Formula; Symmetry; Functional; Result; measured
Pd-Cu-Sn compound Pd₃CuSn₈; Pm-3m; r2SCAN meta-GGA; "crystal density 8.17 g/cm³; energy above the lowest-energy combination of other phases 21 meV/atom; atomization energy per atom 3.76 eV/atom; density of states at the Fermi level 0.37 per eV per atom"; -
LuYAl₂O₆ (lutetium yttrium aluminum oxide); Pmn2₁; DFT (PBE); "crystal density 6.65 g/cm³; energy above the lowest-energy combination of other phases 28 meV/atom; atomization energy per atom 6.67 eV/atom"; -
ordered LiIn₀.₅Ga₀.₅Te₂; I-4; r2SCAN+rVV10; "crystal density 4.74 g/cm³; atomization energy per atom 3.10 eV/atom"; -
LaFeSi (lanthanum iron silicide); P4/nmm; r2SCAN+rVV10; "crystal density 6.06 g/cm³; energy above the lowest-energy combination of other phases 67 meV/atom; atomization energy per atom 5.14 eV/atom; density of states at the Fermi level 0.73 per eV per atom"; -
ordered Ga₀.₅Al₀.₅VO₄; C2; r2SCAN meta-GGA; "crystal density 2.36 g/cm³; atomization energy per atom 5.76 eV/atom"; -
La₁₃Rh₄Bi₉Te₄ (lanthanum rhodium bismuth telluride); R3; r2SCAN meta-GGA; "crystal density 7.72 g/cm³; energy above the lowest-energy combination of other phases 3 meV/atom; atomization energy per atom 4.72 eV/atom; density of states at the Fermi level 0.05 per eV per atom"; -
Mg(ClO₄)₂·4H₂O; C2/m; r2SCAN+D3; "crystal density 2.14 g/cm³; energy above the lowest-energy combination of other phases 43 meV/atom"; -
CsLiSO₄; F-43m; r2SCAN meta-GGA; "crystal density 3.29 g/cm³; energy above the lowest-energy combination of other phases 11 meV/atom; atomization energy per atom 4.42 eV/atom"; -
CsCo₂O₆ (cesium cobalt oxide); Fd-3m; r2SCAN meta-GGA; "crystal density 5.20 g/cm³; energy above the lowest-energy combination of other phases 276 meV/atom; atomization energy per atom 3.87 eV/atom; density of states at the Fermi level 0.56 per eV per atom"; -
Rb-Cd-Bi compound RbCd₂Bi₂; Pnma; DFT-LDA; "crystal density 7.76 g/cm³; density of states at the Fermi level 0.46 per eV per atom"; -
orthorhombic CsH₂AsO₄; -; r2SCAN meta-GGA; "crystal density 3.55 g/cm³; energy above the lowest-energy combination of other phases -29 meV/atom; atomization energy per atom 3.92 eV/atom"; CsH2AsO4 (I-42d): density = 3.53 g/cm³ (single crystal)
RhO(OH); Fdd2; r2SCAN meta-GGA; "crystal density 6.87 g/cm³; energy above the lowest-energy combination of other phases -69 meV/atom"; -
TlCr₂V₃S₈ (thallium chromium vanadium sulfide); Cm; r2SCAN meta-GGA; crystal density 4.64 g/cm³; -
Sr2RuTaO6; C2/m; r2SCAN meta-GGA; "crystal density 7.30 g/cm³; energy above the lowest-energy combination of other phases 15 meV/atom; atomization energy per atom 6.24 eV/atom; density of states at the Fermi level 0.26 per eV per atom"; -
Ba2ThSnO6; C2/m; r2SCAN meta-GGA; "crystal density 7.38 g/cm³; atomization energy per atom 6.09 eV/atom"; -
La2Pd2Pb; P4/mbm; r2SCAN meta-GGA; "crystal density 9.16 g/cm³; energy above the lowest-energy combination of other phases -41 meV/atom; atomization energy per atom 4.68 eV/atom; density of states at the Fermi level 0.52 per eV per atom"; -